DFT results

Formula & Case & Functional & Remark & Result \\
\hline
amorphous In-Ga-Zn oxide (In:Ga:Zn = 2:1:1) & In atom (bonded to 5 O; 3.07 Å from the defect) at an O vacancy with one H 2.6 Å away (charge -1; as H on metal; the missing O was bonded to 3 In; the metals nearest to the vacant site are In at 1.7 Å, In at 1.8 Å, In at 2.3 Å, In at 3.1 Å and Ga at 3.4 Å) & LAK on r2SCAN geometries & such values missed their lab check, which had only other elements; a learned potential made the glass; it may ionize in a larger cell; metals trap two of the electrons, and in HSE06 such forms are almost never as stable as charge +1 & ¹¹⁵In C_Q 82 MHz \\
reaction Ir(cod)(Cp)* + O* → Ir(Cp)* + cyclo[CH(O)CH2CH2CHCHCH2CH2CH]* on Ir(100) & cod: 1,5-cyclooctadiene & RPBE//rev-vdW-DF2 & this method puts whole depositions too far uphill & reaction energy for separately adsorbed reactants and products -1.86 eV \\